[HSE06] rhombohedral In₄NAs₃ [R3m, no. 160], biaxially strained by -0.8% in the (0001) plane: calculated Eg = 0.00 eV
[BEEF-vdW] La2ZnO4 [I4/mmm]: CBM effective mass = 0.31 m0
[HSE06] triclinic ZnInAlSeS₃ [P1, no. 1]: average volume per atom = 23.8 Å³ per atom
[GFN1-xTB (tight binding)] Si2SnGe [Cc], +2% uniaxial strain along [001]: average volume per atom = 24.8 Å³ per atom
[r²SCAN+D3(BJ)] rhombohedral YZnAsS [R3̄m, no. 166], in the YZnPS lattice (remark: without LO-TO splitting): ω_max(Γ) = 303 cm^-1
[SOGGA] RuCo2Ga [Fm-3m]: density of states N(E) averaged over approximately EF ± 0.2 eV = 0.775 states/eV per atom, Fermi velocity averaged over the Fermi surface = 3.093 10⁵ m/s, spin polarization near the Fermi level = -27.06 %, G_VRH = 74.02 GPa, Hill Young's modulus EH = 200.3 GPa, elastic stiffness constant C11 = 266.7 GPa
[rMS-RPBEl] tetragonal Ti₂Ag₄Ni₂B [I4/mmm, no. 139] (remark: doubtful: it includes the strain energy of another functional's geometry): enthalpy of formation = 0.20 eV/atom
[r²SCAN+D3(BJ)] rhombohedral vanadium diselenide [R3m, no. 160], pressure: 1 GPa: maximum site-projected spin moment = 1.089 μB
[r²SCAN+SOC] rhombohedral La₂CoSn [R3m, no. 160], biaxially strained by +0.8% in the (112̄0) plane: density of states N(E) averaged over approximately EF ± 0.2 eV = 0.907 states/eV per atom, Fermi velocity averaged over the Fermi surface = 2.288 10⁵ m/s
[r²SCAN+D3(BJ)-ATM] orthorhombic Rb₂Li₂ZnCdSe₄ [C222, no. 21]: CBM effective mass = 0.22 m0
[AFQMC] tetragonal BaHN [I4mm, no. 107]: cohesive energy per atom = 3.738 eV/atom
[PET-OMat-S (machine-learned potential)] RbIrS2 [R3m]: lowest zone-center optical phonon frequency (negative if imaginary) = 72.91 cm^-1
[HSEsol] rhombohedral BaSrPdAl [R3m, no. 160]: average volume per atom = 35.8 Å³ per atom
[MS1] rhombohedral Ni₄Au [R3̄m, no. 166], pressure: 4 GPa: density of states N(E) averaged over approximately EF ± 0.2 eV = 1.063 states/eV per atom, spin polarization near the Fermi level = -71.84 %, maximum site-projected spin moment = 0.831 μB
[r2SCAN] C40 VSi2 [P6222], -2.4% uniaxial strain along [11-20]: lowest zone-center optical phonon frequency (negative if imaginary) = 157.7 cm^-1
[WC] tetragonal V₃WRu₂ [P4/mmm, no. 123]: density of states N(E) averaged over approximately EF ± 0.2 eV = 0.994 states/eV per atom
[BEEF-vdW] monoclinic Ga₂NP [Cm, no. 8]: average volume per atom = 16.3 Å³ per atom
[PBEsol] Sr3CdS4 [Pm-3m]: average volume per atom = 25.0 Å³ per atom
[vdW-DF2] orthorhombic Cd₃Y₆Al₂In [Immm, no. 71]: density of states N(E) averaged over approximately EF ± 0.4 eV = 0.715 states/eV per atom
[r²SCAN+D3(BJ)-ATM] KCa2TaO5 [Immm]: lowest zone-center optical phonon frequency (negative if imaginary) = 104.3 cm^-1, direction-averaged optical dielectric constant = 3.690, isotropically averaged refractive index n(λ → ∞) = 1.921
[rVV10] hexagonal SnZnO₂ [P6₃mc, no. 186]: enthalpy of formation = -1.28 eV/atom
[HSE12s+SOC] trigonal Ta₄Ti₂C₃ [P3m1, no. 156]: calculated Eg = 0.00 eV
[HSE06] trigonal Ru₃Cu₂Ag [P3m1, no. 156], in the Ru₃Ir₂Ag lattice: magnetic moment = 0.42 μB/atom
[PBEsol] hexagonal Ta₂MoN₃ [P6̄2c, no. 190]: elastic stiffness constant C33 = 620.2 GPa, elastic stiffness constant C44 = 158.8 GPa, ν_VRH = 0.309, longitudinal sound speed in the polycrystalline material = 6.374 km/s, polycrystalline transverse sound velocity = 3.352 km/s, θD from elastic constants = 501.3 K